{"compound": "TaMo2B2", "space_group": "P4/mbm", "system": "(201) surface, slab: large", "method": "RPBE", "DFT (RPBE) adsorption energy for C* [eV]": 1.89, "DFT (RPBE) adsorption energy for O* [eV]": -1.45, "RPBE adsorption energy difference E_ads(C) − E_ads(O) [eV]": 3.34}
{"compound": "MgAl₂SiN₄ (010) surface", "space_group": "Pc, #7", "method": "RPBE", "DFT (RPBE) adsorption energy for C* [eV]": 4.72}
{"compound": "Pt₄AgAu (001) surface", "space_group": "C2/m, #12", "method": "RPBE", "DFT (RPBE) adsorption energy for C* [eV]": 4.53, "ΔE_CH₃* (RPBE) [eV]": 1.05, "RPBE adsorption energy difference ΔE_C − ΔE_CH₃ [eV]": 3.48}
{"compound": "La2MgTiO6", "space_group": "P21/c", "method": "RPBE", "DFT (RPBE) adsorption energy for C* [eV]": 5.05}